DFT results

gas-phase reaction Ti(NMe2)3(SH) → Ti(NMe2)3 + SH
functional: a collision-limit estimate on ωB97M-V//PBE0-D3(BJ)
remark: not checked against measurements; unsure, as CCSD(T) disagrees
log10 k$_∞$ (s⁻¹), upper bound, 200 °C: -20.4
log10 k$_∞$ (s⁻¹), upper bound, 300 °C: -13.9
log10 k$_∞$ (s⁻¹), upper bound, 400 °C: -9.2

gas-phase reaction [ScEt3]2 → 2 ScEt3
functional: a collision-limit estimate on PBE0-D3(BJ)
remark: not checked against measurements
log10 k$_∞$ (s⁻¹), upper bound, 200 °C: -1.7
log10 k$_∞$ (s⁻¹), upper bound, 300 °C: 2.0
log10 k$_∞$ (s⁻¹), upper bound, 400 °C: 4.7

gas-phase reaction SiEtCl3 → SiEtCl2 + Cl
functional: a collision-limit estimate on r2SCAN-D4//PBE0-D3(BJ)
remark: not checked against measurements
log10 k$_∞$ (s⁻¹), upper bound, 200 °C: -33.0
log10 k$_∞$ (s⁻¹), upper bound, 300 °C: -24.3
log10 k$_∞$ (s⁻¹), upper bound, 400 °C: -18.1

gas-phase reaction Sn(NMe2)3(OH) → Sn(NMe2)3 + OH
functional: a collision-limit estimate on ωB97M(2)//PBE0-D3(BJ)
remark: not checked against measurements
log10 k$_∞$ (s⁻¹), upper bound, 200 °C: -23.3
log10 k$_∞$ (s⁻¹), upper bound, 300 °C: -16.2
log10 k$_∞$ (s⁻¹), upper bound, 400 °C: -11.2